HSE06 gives Al3BN2P2 in P-4m2 (+2.4% biaxial strain in the (001) plane, other dimensions held) a lowest zone-centre optic mode frequency (negative when imaginary) of 186.2 cm^-1.
PET-OMat-S (machine-learned potential) predicts that ordered ZnS0.5Te0.5 in P3m1 ((11-20) in-plane biaxial strain of +2.4%, no out-of-plane cell relaxation) has a lowest zone-centre optic mode frequency (negative when imaginary) of 28.16 cm^-1.
PBEsol predicts that WSnCu6Se4S4 in Imm2 (+2.4% isotropic strain within the (010) plane) has a lowest zone-centre optic mode frequency (negative when imaginary) of 49.66 cm^-1.
vdW-DF2 predicts that KTaP2 in I-42d has a lowest zone-centre optic mode frequency (negative when imaginary) of 47.63 cm^-1.
PBEsol predicts that InAlPAs in Pmm2 (+1% biaxial strain in the (001) plane) has a lowest zone-centre optic mode frequency (negative when imaginary) of 78.12 cm^-1, an average lattice thermal conductivity at room temperature of 24.68 W/m·K and an average lattice thermal conductivity of the isotopically pure crystal at room temperature of 24.74 W/m·K.
B1WC gives SiO2 in P6_322 (uniaxially strained by +2.4% along [0001]) a lowest zone-centre optic mode frequency (negative when imaginary) of 42.90 cm^-1.
r²SCAN predicts that Al2Ga2In3Sb7 in I-4m2 has a lowest zone-centre optic mode frequency (negative when imaginary) of 31.90 cm^-1.
r²SCAN predicts that Fe2Pt5Ni in I4/mmm ((001) in-plane biaxial strain of -3.6%, no out-of-plane cell relaxation) has a lowest zone-centre optic mode frequency (negative when imaginary) of 69.40 cm^-1.